DFT results

## PtTeSe/WSSe van der Waals heterostructure
r²SCAN+rVV10 results
interlayer binding energy: 16.26 meV/Å²
interlayer separation: 3.473 Å
dipole-induced potential step at the interface: 0.15 eV

## MoSi₂N₄/GeS van der Waals heterostructure
r²SCAN+rVV10 results
interlayer binding energy: 19.03 meV/Å²
interlayer separation: 3.371 Å
dipole-induced potential step at the interface: -0.167 eV

## YCu₅ on H-terminated diamond(001)
r2SCAN results
interfacial energy: 1.46 J/m^2

## SiO₂(10-10) (P3₂21)/AlInN₂(010) (Pmc2₁) [wurtzite (10-10)] heterojunction
r²SCAN+rVV10 with HSE06 band edges results
band offset VBM(SiO₂) − VBM(AlInN₂): -2.37 eV
band offset CBM(SiO₂) − CBM(AlInN₂): 2.98 eV

## P-3m1 ZrS2(0001) on R-3m Bi2GeTe4(0001)
r²SCAN+rVV10 with HSE06 band edges results
band offset VBM(ZrS₂) − VBM(Bi₂GeTe₄): -1.50 eV

## FeNi(100) (P4/mmm)/GaSb(110) (F-43m) interface
r²SCAN+rVV10 results
remark: this method failed a lab check: work of separation
interface separation energy: 2.91 J/m^2

## Si₀.₇Al₀.₃O₁.₈₅ on a ML MoTe₂ substrate
r²SCAN with hybrid band edges results
remark: a learned potential made the glass; this method failed its lab check
band offset CBM(Si₀.₇Al₀.₃O₁.₈₅) − CBM(MoTe₂): 2.535 eV
band offset VBM(MoTe₂) − VBM(Si₀.₇Al₀.₃O₁.₈₅): 5.03 eV

## largely disordered IrPb on top of Al₂O₃
r2SCAN results
remark: a learned potential made the glass
work function Φ of the detached electrode: 3.925 eV
work per unit area to separate the interface without relaxation: 0.529 J/m^2

## MoP₂(111) (Cmc2₁)/NbSe₃(001) (P2₁/m) interface
r²SCAN+rVV10 results
interface separation energy: 0.92 J/m^2
shortest interfacial contact distance: 2.37 Å
contact potential difference (CPD): 0.26 eV

## Ni(111) on top of rutile-type SiO₂(100)
r²SCAN+rVV10 results
remark: this method failed a lab check: a work of adhesion's change between two substrates
work of interfacial separation per unit area: 0.65 J/m^2
effective work of adhesion min(W_sep, 2γ_metal): 0.65 J/m^2
Young contact angle θ_Y: 138 degrees
measured: Ni on SiO2: work of adhesion 1.02 J/m² (liquid metal, sessile drop)

## CuAu(101) on top of zinc blende-type SiC(110)
r²SCAN+rVV10 with HSE06 band edges results
electron injection barrier: 0.68 eV

## Fd-3m YIr2(110) on C2/m SrBi2O4(100)
r²SCAN+rVV10 results
shortest interfacial contact distance: 2.07 Å
interfacial dipole shift: 1.30 eV

## Pt(001) on top of CaO(001)
r²SCAN+rVV10 with HSE06 band edges results
electron injection barrier: 3.33 eV

## NbSe₂/ML TiS₃ junction
r²SCAN+rVV10 with HSE06 band edges results
remark: this method failed a lab check: a barrier's change between two contacts, against spectra
electron injection barrier: 0.88 eV
hole injection barrier: 0.236 eV

## SrF₂(111) (Fm-3m)/SiO₂(001) (P4₁2₁2) interface
r²SCAN+rVV10 results
shortest interfacial contact distance: 1.62 Å
interfacial dipole shift: -2.62 eV

## LaYO₃(100) (Pnma)/WC(10-10) (P-6m2) interface
r²SCAN+rVV10 results
remark: this method missed its lab check
out-of-plane static dielectric constant of the film: 28.4

## NiSi(100)/Si(111) junction with Sc replacing Ni at the interface, 1.3×10¹⁴ cm⁻²
HSE06 results
remark: another sort of site lies lower; the contact is strongly strained; an idealized interface; the same calculation in r2SCAN failed its lab check
segregation energy from bulk NiSi: -1.28 eV

## NaInS₂(10-14) (R-3m)/CaGa₄O₇(110) (C2/c) interface
r²SCAN+rVV10 results
interface separation energy: 1.23 J/m^2
shortest interfacial contact distance: 2.11 Å
interfacial dipole shift: -0.28 eV

## Sn incorporated on Ga or In sites at the In₀.₂₅Ga₀.₇₅As/GaAs(001) heterojunction interface, 1.56×10¹⁴ cm⁻²
r2SCAN results
energy change on moving the impurity from the main interface site to the Ga site in the bulk of In₀.₂₅Ga₀.₇₅As: -0.07 eV

## FeNi₃(111) (Pm-3m)/LiNbO₂(0001) (P6₃/mmc) interface
r²SCAN+rVV10 results
remark: this method failed a lab check: work of separation
interface separation energy: 1.03 J/m^2

## PbFI/MoSSe van der Waals heterostructure
r²SCAN+rVV10 with HSE06 band edges results
band offset CBM(PbFI) − CBM(MoSSe): -0.530 eV

## LiTa₃O₈(110) (C2/c)/Cs₂PbCl₆(110) (Fm-3m) interface
r²SCAN+rVV10 results
interface separation energy: 0.28 J/m^2
shortest interfacial contact distance: 2.44 Å
interfacial dipole shift: 0.90 eV

## GdVO₄(100) (I4₁/amd)/RbNdO₂(0001) (R-3m) interface
r²SCAN+rVV10 results
interface separation energy: 0.44 J/m^2
shortest interfacial contact distance: 2.94 Å
interfacial dipole shift: 2.71 eV

## ZnSe(110) (F-43m)/ZnSnP₂(110) (I-42d) heterojunction
r²SCAN+rVV10 with dielectric-dependent hybrid r²SCAN band edges results
remark: not checked against measurements
band offset VBM(ZnSe) − VBM(ZnSnP₂): -0.76 eV
band offset CBM(ZnSe) − CBM(ZnSnP₂): 0.21 eV